Calculated properties

The reaction Hf(NEtMe)4 → HfC12H32N4(H)* (in which the surface's O-H bond parts, with what it took from the surface in brackets; Hf(NEtMe)4 = tetrakis(ethylmethylamido)hafnium) at a full inhibitor layer of bis(dimethylamino)dimethylsilane (bound by SiMe2(NMe2)2 + H* → SiC4H12N* + C2H7N; 1.7 per nm²) on amorphous HfO2 with 6.7 OH/nm² (in-plane cell area 1.19 nm²) was studied in r2SCAN+rVV10 (remark: not checked against measurements; one patch of a glass that a learned potential made), where its TS energy relative to separated reactants equals -0.48 eV and its inhibitor-induced shift in transition-state energy (inhibited minus uninhibited surface, each at its best site) equals 1.13 eV.